Simulation summary

crystal & space group & method & result \\
\hline
C10H8O2 & P-1, #2 & hybrid DFT (HSE06) & computed min. direct gap 5.10 eV; computed band gap including spin-orbit coupling 4.89 eV \\
LuTa3O9 & P21/m, #11 & hybrid DFT (HSE06) & computed min. direct gap 5.11 eV; computed band gap including spin-orbit coupling 4.93 eV; computed minimum direct band gap with spin-orbit coupling 5.06 eV \\
Rb2NaUTe4 & P2/m, #10 & hybrid DFT (HSE06) & computed min. direct gap 1.06 eV \\
SrH2BrF8 & P-1 & DFT (r2SCAN) & computed min. direct gap 1.04 eV \\